Q: What does DD-PBE0 on HSE06 geometries give for yttrium at the zirconium position in monoclinic ZrO<sub>2</sub> (charge +1, spin 1, about C1 symmetry, nucleus: Y with 7 O at 2.17 to 2.37 Å, part of the defect, 2.37 Å from the atom with the most spin) (remark: a lower, rearranged state exists)?
A: The local spin population from Voronoi analysis is -0.006 electrons.

Task: estimate the r2SCAN+rVV10 result for the band of the symmetric N-H stretch of NH2 bonded to two Hf (3 modes per cell) at the reacting site before the step N-H* + HfCl4 → N-HfCl3* + HCl on aminated monoclinic HfO2(001), with 3.8 bridging NH2 and 3.8 bridging OH per nm² (1.1 nm² cell).
Answer: average bond length for the stretching mode 1.014 Å and Cartesian force constant of the bonded pair projected onto the bond axis 40.9 eV/Å²

Task: estimate the r2SCAN ΔSCF result for a Ga atom (with a share of the trapped electrons; neighbours O at 1.90, 1.90, 2.08 and 2.12 Å; nearest metal Zn at 2.85 Å; 1.8 Å from the defect) at an O vacancy (charge 0; the missing O was bonded to 1 Ga and 3 Zn; nearest metals Zn at 1.6 Å, Zn at 1.7 Å, Ga at 1.8 Å, Zn at 2.3 Å and Zn at 3.5 Å) in gallium zinc oxide (amorphous, 1 Ga per 2 Zn) (remark: not checked against measurements; a learned potential made the glass).
Answer: XPS chemical shift ΔE<sub>b</sub> of the Ga 2p level relative to its mean in the defect-free film 0.02 eV

Q: What does HSE06+D3(BJ) give for the V_S + 2H defect close to the a-SiO<sub>2</sub>/1L-MoS<sub>2</sub> interface (1.5 Å into the monolayer MoS2 from interface 1) (remark: one site in one model)?
A: The total spin magnetization in charge state -1 is 1 μ_B and the maximum Hirshfeld spin moment on a single atom (Mo), charge state -1 is 0.55 μ_B.

Task: estimate the r²SCAN result for a Zn atom (with a share of the trapped electrons; neighbours O at 1.92 and 1.99 Å; nearest metal Zn at 2.43 Å; 4.69 Å from the defect) at interstitial H (charge -1; as a hydroxyl; nearest metals Zn at 2.5 Å, Zn at 2.5 Å, In at 2.7 Å, In at 2.9 Å and Zn at 3.0 Å) in indium zinc oxide (amorphous, 1 In per 2 Zn) (remark: not checked against measurements; a learned potential made the glass; it may ionize in a larger cell; metals trap two of the electrons, and in HSE06 such forms are almost never as stable as charge +1; includes a lasting rearrangement of the glass; without the cell's charged background, about 0.2 eV higher per unit of positive charge; with the core hole its sign may differ).
Answer: initial-state Zn 1s core-level binding energy shift relative to the Zn average in the defect-free film 1.24 eV and initial-state Zn 1s core-level shift (CLS) from the same atom's binding energy in the pristine structure 0.48 eV

Task: estimate the r2SCAN+rVV10//rev-vdW-DF2 result for SiHCl<sub>3</sub> on the Ni-terminated (100) surface of δ-Ni<sub>2</sub>Si (axes b < a < c) bearing 5.7 CO species per nm² (1.05 nm² cell) (remark: the same calculation in rev-vdW-DF2 missed its lab check on clean surfaces; the layer rearranges into a higher form than its reference, and a lower one may exist; it may split as it lands; an adsorbed state may be short-lived).
Answer: ΔΔE_ads vs. clean surface (positive = weaker binding) 1.02 eV

Task: estimate the HSE06 result for lithium at the indium position in ordered In<sub>0.125</sub>Al<sub>0.875</sub>N (Cm) (an ordered alloy) (remark: the host's gap may be too narrow).
Answer: E(0/1+) - E<sub>VBM</sub> 0.52 eV, donor ionization energy (0/1+) 4.02 eV, acceptor ionization energy (1-/0) 1.12 eV, E<sub>CBM</sub> - E(1-/0) 3.42 eV, E(2-/1-) - E<sub>VBM</sub> 1.78 eV and E<sub>CBM</sub> - E(2-/1-) 2.76 eV

Q: What does LAK ΔSCF on r2SCAN geometries give for an O atom (neighbours Zn at 1.90 Å (which has 4 O), Zn at 2.02 Å (3 O), In at 2.10 Å (6 O), In at 2.37 Å (4 O); 3.08 Å from the defect) at an O vacancy holding one H (charge -1; as H on metal; the missing O was bonded to 4 Zn; nearest metals Zn at 1.9 Å, Zn at 1.9 Å, Zn at 2.0 Å, Zn at 2.5 Å and In at 3.0 Å) in indium zinc oxide (amorphous, 1 In per 5 Zn) (remark: not checked against measurements; a learned potential made the glass; it may ionize in a larger cell; metals trap two of the electrons, and in HSE06 such forms are almost never as stable as charge +1; without the cell's charged background, about 0.2 eV higher per unit of positive charge)?
A: The XPS chemical shift ΔE<sub>b</sub> of the O 1s level relative to its mean in the defect-free film is -0.77 eV.

Q: What does HSE06 on r2SCAN geometries give for an O atom (bonded to 3 In at 2.09 to 2.19 Å) in amorphous multicomponent oxide with In, Ga and Zn cations in a mole ratio of 3:1:1 (defect-free, quenched sample 6) (remark: such values missed their lab check; a learned potential made the glass)?
A: The ¹⁷O quadrupole coupling constant (C_Q) is 4.48 MHz.

Task: estimate the HSE06 on r2SCAN geometries result for an O atom (of a hydroxyl; neighbours In at 2.34 Å (which has 6 O), In at 2.37 Å (6 O), In at 2.38 Å (5 O), In at 2.48 Å (6 O); H at 0.983 Å; 0.98 Å from the defect) at interstitial H (charge -1; as a hydroxyl; nearest metals In at 2.4 Å, In at 2.6 Å, In at 2.6 Å, In at 2.9 Å and In at 2.9 Å) in a-In<sub>2</sub>O<sub>3</sub> (remark: such values missed their lab check; a learned potential made the glass; it may ionize in a larger cell; metals trap two of the electrons, and in HSE06 such forms are almost never as stable as charge +1; includes a lasting rearrangement of the glass).
Answer: ¹⁷O quadrupole coupling constant (C_Q) -3.61 MHz and quadrupolar asymmetry 0.46

Q: What does RPBE + harmonic transition-state theory on rescaled rev-vdW-DF2 geometries and vibrations give for inward diffusion of N at the Ru(10-10) surface (the most weakly bound atom of an adsorbed layer of 4.3 N atoms/nm² (3 per cell), with the others left on the surface, from its most stable site on the surface to that up to 2.15 Å deep) (remark: not checked against measurements)?
A: The log10 k (k in s⁻¹) at 200 °C is -4.6, the log10 k (k in s⁻¹) at 300 °C is -1.6 and the log10 k (k in s⁻¹) at 400 °C is 0.6.

Task: estimate the r²SCAN result for migration of interstitial F along the Σ3 (112) symmetric tilt grain boundary about [1-10] in CsCl-structured RuAl (remark: not checked against measurements).
Answer: point-defect segregation energy from bulk RuAl (negative if exothermic) -1.39 eV

Task: estimate the HSE06 ΔSCF on r2SCAN+rVV10 geometries result for a C atom (bonded to H and 2 N; one of 2 alike) of intact adsorbed 1,2,4-triazole on Al<sub>2</sub>O<sub>3</sub> (amorphous, 7.2 surface OH per nm²) (coverage 0.90 per nm²) (remark: not checked against measurements; one small patch, and a learned potential made the glass; the surface is metastable, as it has a lower form; less sure, as electrons probably drifted into a level that the hole pulls down).
Answer: core-level C 1s binding-energy shift (relative to C bonded to H and 2 N in gaseous triazole, a mean over 2 such atoms) -0.28 eV

Q: What does optB86b-vdW on r2SCAN geometries give for dissolved Ir in RhAl intermetallic (Pm-3m) (rich limits set by the pure elements or spontaneous vacancies, ignoring other compounds) (remark: the same calculation in r2SCAN missed its lab check)?
A: The activation energy for Rh-vacancy-mediated diffusion at equilibrium under Rh-rich conditions, referenced to the most stable site is 5.68 eV and the activation energy for Rh-vacancy-mediated diffusion at equilibrium under Al-rich conditions, referenced to the most stable site is 3.95 eV.

Task: estimate the RPBE//rev-vdW-DF2 result for the reaction CO* → C* + O* on Ni/Si-terminated NiSi(111) precovered with 8.6 CO per nm² (1.16 nm² cell) (remark: not checked against measurements; the layer rearranges into a higher form than its reference, and a lower one may exist; the surface itself rearranges).
Answer: surface reaction energy ΔE, each adsorbate in its own cell -0.95 eV

Task: estimate the PBEsol result for C on N's site in a stack of amorphous HfO2 between TiN(001) electrodes (in the electrode's outer plane at interface 1, at a site bonded to 5 Ti, 8.6×10¹³ per cm²) (remark: one site in one model; not checked against measurements).
Answer: energy of formation with respect to graphite and isolated N<sub>2</sub> molecules, with the Fermi level set by the electrode 2.25 eV

Q: What does HSE06 give for tungsten at the zirconium position in ordered Hf<sub>0.5</sub>Zr<sub>0.5</sub>O<sub>2</sub> (Cmmm) (with the pure elements as reservoirs) (remark: a hybrid suits this metal reservoir poorly; not checked against measurements)?
A: The E<sub>form</sub> at the VBM (q = -3) is 20.66 eV.

Task: estimate the HSE06 result for an O dangling bond (backed by one Si) with added H near the interface of SiO2 on 3C-SiC(001) (3.6 Å into the amorphous SiO2 from interface 1) (remark: one site in one model; a lower structure may be missing; this method missed its lab check).
Answer: passivation reaction energy (negative if exothermic) exchanging atoms with H2 molecules (Fermi level at mid-gap of 3C-SiC) -3.27 eV

Q: What does PBEsol ΔSCF on r2SCAN+rVV10 geometries give for an Al atom (in C2H5Al; bonded to 2 C, and to 2 Ta of the surface) of reacted AlMe3 (split into C2H5Al (on Ta), H (on Ta) and CH3 (on Ta)) on bare Ta(110) slab (coverage 0.81 per nm²) (remark: its lab check passed, but had no case like this; its calibration, in a metal, may not carry over; other products may be lower)?
A: The Al 2p3/2 binding energy (referenced to the Fermi level, calibrated to one measured line) is 72.42 eV.

Q: What does r²SCAN give for an In atom (bonded to 6 O at 2.04 to 2.36 Å) in indium zinc oxide (amorphous, 5 In per 1 Zn) (defect-free, quenched sample 3) (remark: such values missed their lab check, which had only other elements; a learned potential made the glass)?
A: The ¹¹⁵In C_Q is -188 MHz and the quadrupolar asymmetry is 0.89.

Q: What does PBE0-D3(BJ)/SMD//B3LYP-D4 give for the aqueous cleavage of the Si-H bond of Si(OH)-H on an edge of a ten-atom cage cut from silicon and capped with H, as on a (100) face (a cluster model of silicon) by OH⁻ with N(CH3)4⁺ (3 further explicit waters, etchant at 1 mol/L, its parts already together, an alternative to the lowest path found, associative path) (remark: this method missed its lab check)?
A: The Δ‡G at 25 °C (greatest increase from the reactants or any preceding local minimum) is 58.2 kJ/mol.

Task: estimate the r2SCAN-D4/SMD//B3LYP-D4 result for the aqueous oxidation of the Si-C bond of Si(OSiH3)2(OH)-CH3 (a cluster model of a low-k organosilicate) by HO2⁻ (3 further explicit waters, etchant at 1 mol/L, multistep oxidation) (remark: this method missed its lab check).
Answer: Δ‡G at 25 °C (greatest increase from the reactants or any preceding local minimum) 77.3 kJ/mol and log10 of the per-bond transition state theory rate in s⁻¹ at 25 °C in 1 M etchant -0.7

Q: What does optB88-vdW//rev-vdW-DF2 give for the splitting of surface-bound HCOOH into surface-bound CHOH and one O adatom on Mo(321) with C6H5C2H5 preadsorbed at an areal density of 1.2 nm⁻² (1.67 nm² cell, PhEt: ethylbenzene) (remark: the same calculation in rev-vdW-DF2 missed its lab check on clean surfaces' barriers)?
A: The energy barrier for the surface reaction from the adsorbed initial state is 0.32 eV and the transition-state energy relative to the separately adsorbed products is 1.52 eV.

Task: estimate the rev-vdW-DF2//r2SCAN+rVV10 result for the ligand transfer F* + AlCl(CH3)2 → CH3* + AlFCl(CH3), which hands CH3 to a top Sc atom (originally bonded to 5 F; already with 2 CH3 in place of as many F) on fivefold site on the (100) surface of ScF<sub>3</sub> (1.62 nm² cell) (remark: not checked against measurements; a ligand lies under the surface in that form).
Answer: E<sub>rxn</sub> for the most stable form of the surface found, isolated reactants to isolated products 0.84 eV